[r²SCAN] Ca4Zn3Ga5 (Pm): elastic stiffness C11 = 101 GPa, elastic stiffness C12 = 21.0 GPa, elastic stiffness C13 = 29.3 GPa, elastic stiffness C22 = 128 GPa, elastic stiffness C23 = 37.2 GPa, elastic stiffness C33 = 101 GPa
[r²SCAN+rVV10] BaSbSe3 (P21/c): occupied Se 4p band centre relative to EF = -2.71 eV
[HSE06] orthorhombic Ca2Si: computed Eg^dir = 0.71 eV, computed band gap in the presence of spin-orbit coupling = 0.71 eV [experiment: band gap = 0.9 eV (298 K, from conductivity slope or optical absorption edge, not stated which), band gap = 0.9 eV (298 K)]
[r²SCAN+U] AgNpBr5 (C2/c): volume = 36.3 Å3/atom